First-principles data

## m-HfO2, Sn-W pair (Sn_Hf–W_Hf), charge -2, spin 1, about C1 symmetry, nucleus: Hf with 7 O at 2.06 to 2.26 Å, 3.39 Å from the atom with the most spin
PBEsol on HSE06 geometries results
spin-up minus spin-down electron count in the atom's Voronoi cell: 0.009 electrons

## diamond cubic Si [Fd-3m], Ga on Si's site next to a vacancy of Si, in its lowest form at each charge
hybrid DFT (HSE06) results
remark: the spin is unsure
relaxation volume in charge state -1 with the Fermi level at the valence band maximum: -8.2 Å³
relaxation volume at charge -1, Fermi level at the bottom of the conduction band: -5.4 Å³
biaxial strain coefficient of the formation energy ((001) plane, tensile strain positive) in charge state -1, Fermi energy at the valence-band maximum: 63 meV/%
rate of change of the formation energy with uniaxial-stress tensile strain along [110], q = -1, Fermi energy at the valence band edge, lowest value over orientations: 5 meV/%
formation energy change per unit tensile strain under [110] uniaxial stress, highest value over orientations, q = -1, E_F at the valence band maximum: 55 meV/%